crystal	case	theory	remark	quadrupole coupling C_Q of ¹⁷O [MHz]
amorphous InGaZnO4 of low density (5.24 g/cm³)	O atom (bonded to 1 In, 1 Ga and 1 Zn at 1.84 to 2.08 Å) (the higher in coupling of 2 such), defect-free, quenched sample 5	r²SCAN with semicore states	such values missed their lab check; a learned potential made the glass	4.43